Within HSE, M'-type O4TaY is found to have a magnetic moment per atom of 0.00 μB per atom. Within HSE, I3RuY3 (P2_1/m) is found to have a calculated smallest direct band-gap energy Eg,dir of 0.19 eV.